Simulation summary

| Formula | Symmetry | Case | Theory | Remark | Result |
|---|---|---|---|---|---|
| Cs3KAu2AsP | Pm | (001) in-plane biaxial strain of +2%, no out-of-plane cell relaxation | DFT-r2SCAN | - | calculated band gap 1.11 eV |
| wurtzite MgS | - | - | DFT-HSE06 | - | calculated band gap 4.53 eV |
| MgAl2Se4 | I-4 | - | DFT-HSE06 | - | V/N 25.7 Å^3/atom |
| ZrTiTa4Mo6 | C2/m | - | DFT (LDA) | - | electronic DOS in a window of about ±0.4 eV centered on the Fermi energy 1.036 states/eV per atom |
| SrPbO2 | Pmmn | - | DFT-PBEsol | without LO-TO splitting | highest-frequency Γ mode without LO–TO splitting 602 1/cm |
| Nb3Cu2Al | P4/mmm | - | DFT-PBEsol | without LO-TO splitting | highest-frequency Γ mode without LO–TO splitting 316 1/cm |
| CdGaSbS | R3m | (11-20) in-plane biaxial strain of -2.4%, no out-of-plane cell relaxation | DFT-HSE06 | - | calculated lowest direct bandgap 0.959 eV; ΔE vs. the undeformed cell 14.66 meV atom⁻¹; average in-plane stress (tensile positive) -3.522 GPa |
| Cs2KZrOCl5 | I4mm | - | SevenNet-l3i5 (machine-learned potential) | - | E_f -2.12 eV/atom |
| MnCoNiMg | F-43m | - | DFT-PBEsol | without LO-TO splitting | highest-frequency Γ mode without LO–TO splitting 357 1/cm |
| Zn4SSe3 | P3m1 | -1.5% biaxial strain in the (0001) plane | DFT-r2SCAN | - | V/N 21.5 Å^3/atom |
| W3Mn | Fm-3m | - | OFR2 | - | E_f 0.12 eV/atom |
| Ti2Pt2NiCuAl2 | P-4m2 | under uniaxial strain of -2% in the [001] direction | HSEsol | - | electronic DOS in a window of about ±0.2 eV centered on the Fermi energy 0.379 states/eV per atom; ΔE vs. the undeformed cell 0.830 meV atom⁻¹; longitudinal stress in uniaxial tension (+) or compression (−) -0.601 GPa |
| Li3Bi | P63/mmc | - | B1WC | - | calculated lowest direct bandgap 1.579 eV |
| pseudobrookite-type Al2TiO5 | - | - | HLE17 | - | calculated lowest direct bandgap 3.279 eV |
| pyrochlore Sc2Si2O7 | Fd-3m | -1% biaxial strain parallel to (111) | r2SCAN+D3(BJ)-ATM | - | ΔE vs. the undeformed cell 2.969 meV atom⁻¹; average in-plane stress (tensile positive) -5.335 GPa |
| Sc2Ru3Pt | R-3m | - | SevenNet-l3i5 (machine-learned potential) | - | V/N 16.8 Å^3/atom |